Crystal; System; Theory; Result
aqueous-phase [MoO(O2)2(OH)(H2O)]−; "pentagonal bipyramidal, singlet, ligand bound by 4 O; ligand, in any protonation state: peroxide"; B3LYP-D4/C-PCM with 12 explicit outer waters; "average Mo–O bond distance to the ligand 1.958 Å; Mo–oxo bond length (avg.) 1.683 Å; mean molybdenum–oxygen distance for coordinated OH⁻ 1.973 Å; average Mo–OH₂ bond length 2.537 Å; number of solute–outer water hydrogen bonds with the solute as donor 3; number of hydrogen bonds accepted from outer-sphere water molecules 5"
MoO2(O2)2²⁻ (aq); "roughly pentagonal pyramidal, singlet, ligand bound by 4 O; ligand, in any protonation state: peroxide"; B3LYP-D4/C-PCM with 12 explicit outer waters; "average Mo–O bond distance to the ligand 2.008 Å; Mo–oxo bond length (avg.) 1.737 Å; number of solute–outer water hydrogen bonds with the solute as donor 0.00; number of hydrogen bonds accepted from outer-sphere water molecules 9"
[MoO2(O2)(H2O)2] (solvent: water); "roughly trigonal prismatic, singlet, ligand bound by 2 O; ligand, in any protonation state: peroxide"; B3LYP-D4/C-PCM with 12 explicit outer waters; "average Mo–O bond distance to the ligand 1.943 Å; Mo–oxo bond length (avg.) 1.732 Å; average Mo–OH₂ bond length 2.161 Å; number of solute–outer water hydrogen bonds with the solute as donor 4; number of hydrogen bonds accepted from outer-sphere water molecules 3"